{"compound": "RbNaZn2P2", "space_group": "P-3m1", "method": "SevenNet-0 (machine-learned potential)", "remark": "without LO-TO splitting", "highest-frequency Γ mode without LO–TO splitting [cm^-1]": 249}
{"compound": "A-type Y2O3", "space_group": "P-3m1", "system": "+2.25% uniaxial strain along [1-100], other dimensions held", "method": "r2SCAN", "E(ε) − E(0) [meV per atom]": 5.162, "uniaxial stress (+ tensile, − compressive) [GPa]": 5.598}